Computed values

When Hf$_{0.5}$Zr$_{0.5}$O$_{2}$ in space group Pca2₁ (No. 29) (Hf$_{16}$Zr$_{16}$O$_{64}$ SQS (one configuration), (101) film strained biaxially by +3%, collective polarization reversal with role reversal of polar and spacer layers) is calculated with r2SCAN+rVV10 (remark: the band's highest image may be no saddle; another path to the same state is lower), the V$_{TS}$ per cation is 36.61 Å3 and the calculated VBM–CBM gap (at the transition state) is 5.07 eV.
When magnesium and tungsten co-doped o-Hf$_{0.5}$Zr$_{0.5}$O$_{2}$ (Pbcn), dopant contents 6.25% Mg and 6.25% W of cation sites (cell and ions relaxed to zero stress, single Hf$_{14}$Zr$_{14}$Mg$_{2}$W$_{2}$O$_{64}$ SQS cell) is calculated with r2SCAN+rVV10, the volume/cation is 36.23 Å3.